Calculated properties

* Al3Ni (Pnma), interstitial N next to a vacancy of Al, vacancy on the 8d Al site: RPBE (remark: not checked against measurements; a lower pair with a displaced host atom isn't counted; only metastable, as the same atoms are lower as a pair) relative formation energy of N (most stable site = 0) under extreme Al-rich conditions, at which a native defect forms at no energy cost 2.52 eV, relative formation energy of N (most stable site = 0) under extreme Ni-rich conditions, at which a native defect forms at no energy cost 1.19 eV, E_f − E_f,min for N sites at mid-range chemical potentials 1.48 eV